DFT results

crystal & space group & method & computed direct gap E_g^dir [eV] \\
\hline
Cs2HgGeF6 & Fm-3m & HSE & 5.22 \\
Cs2PbHgF6 & Fm-3m & HSE & 1.58 \\
Na6Si2O7 & C2 & HSE & 5.47 \\
Pt3Se2Br2 & Immm & HSE & 1.82 \\